When Cs1 Sc3 Te4 (P6₃/mmc, No. 194) is calculated with r²SCAN, the density is 5.30 g/cm³, the energy above competing phases is 38 meV/atom, the cohesive energy is 4.10 eV/atom and the states at Fermi level is 0.54 per eV per atom.